When cyclo[CH(SiH3)CHCHCHCH] adsorbed on Si-terminated MnP-type RhSi(011) (axes b < a < c) is calculated with rev-vdW-DF2 (remark: this method missed its lab check; a pose with a barely broken bond is lower; some starts fell apart, so it may be short-lived), the energy of adsorption (negative = exothermic) is -1.83 eV and the ΔE_form with SiH4, CH4 and H2 gases as the energy reference is 4.16 eV.
We ran DFT-r2SCAN on (0001) intrinsic stacking fault of type I2 with an Li interstitial in hexagonal aluminum nitride (space group No. 186) (charge state +1) and found that its QTAIM charge of Li at the energetically most favorable site in the fault is 0.82 e, its nearest-neighbour distance of Li at the lowest-energy site in the fault is 1.842 Å, its Bader charge of Li far from the fault is 0.84 e and its nearest-neighbor distance of Li far from the fault is 1.918 Å.
We ran r²SCAN-D4/SMD//B3LYP-D4 with 12 explicit outer waters on the aqueous half-reaction [Cu(C2H6O7P2)(H2O)3] + e⁻ ⇌ [Cu(C2H6O7P2)(H2O)2]⁻ + H2O (ligand, in any protonation state: 1-hydroxyethane-1,1-diphosphonate) (remark: the method's mean absolute error on like measurements is 0.30 V) and found that its standard redox potential (vs. SHE) is -0.03 V.
When an In atom (with a share of the trapped electrons; neighbours O at 2.17, 2.25, 2.26, 2.26 and 2.63 Å; nearest metal Ga at 2.62 Å; 1.76 Å from the defect) at an O vacancy (charge 0; the missing O was bonded to 2 In and 1 Ga; nearest metals Ga at 1.5 Å, In at 1.8 Å, In at 2.4 Å, Zn at 3.2 Å and Zn at 3.2 Å) in amorphous InGaZnO4 (cooled at 3 K/ps) is calculated with HSE06 ΔSCF on r²SCAN geometries (remark: not checked against measurements; a learned potential made the glass), the In 3d chemical shift in binding energy, referenced to the average of all In sites in the defect-free film is -0.04 eV.
We ran ωB97X-D3(BJ) on gaseous Ir(O)H (name: hydridooxoiridium) and found that its d(Ir–O) is 1.681 Å, its d(Ir–H) is 1.568 Å and its ∠H–Ir–O is 104 °.
We ran PBE0-D3(BJ)//ωB97X-D3(BJ) on the gas-phase ion-pair formation e⁻ + Ru(allyl)2 → Ru(allyl)⁺ + allyl⁻ + e⁻ (remark: not checked against measurements; a ground state's spin is unsure) and found that its thermochemical onset at 0 K is 9.15 eV.
We ran r²SCAN-D4//PBE0-D3(BJ) on the gas-phase reaction Al(iPr-amd)Cl2 → Al(CH3CH(CH3)NC(CH3)NCHCH3)Cl2 + CH3 (iPr-amd: N,N'-diisopropylacetamidinate) (remark: not checked against measurements) and found that its reaction enthalpy ΔrH at T = 298 K is 285.7 kJ/mol.
When CH2CH(ads) → CH2C(ads) + H(ads) on the Mo(321) surface is calculated with r²SCAN+rVV10//rev-vdW-DF2 (remark: the same calculation in rev-vdW-DF2 missed its lab check), the activation energy from the adsorbed reactant is 0.41 eV.